Q: What does transition-state theory on optB88-vdW//r2SCAN+rVV10 (no better than guessing on published processes) give for the initial uptake of HfCl4 after the inhibitor bis(dimethylamino)dimethylsilane (100 Pa; a layer with a one-molecule gap in each cell wherever it stays) on clean Cu(111) surface versus an a-Ta$_{2}$O$_{5}$ surface with 4.7 OH groups per nm² (precursor at 10 Pa) (remark: r2SCAN+rVV10 missed its lab check on sticking probabilities; first steps on ideal surfaces, not a film's selectivity; one patch of a glass that a learned potential made; the limits are for a further step that takes 1 s or no time; the slab has a lower form; this approach missed its lab check on selectivity)?
A: The lower limit of log10 of the uptake rate on Cu(111) over that on Ta2O5 (150 °C) is -7.8, the lower limit of log10 of the uptake rate on Cu(111) over that on Ta2O5 (250 °C) is -8.7, the upper limit of log10 of the uptake rate on Cu(111) over that on Ta2O5 (150 °C) is 0.2 and the upper limit of log10 of the uptake rate on Cu(111) over that on Ta2O5 (250 °C) is 0.8.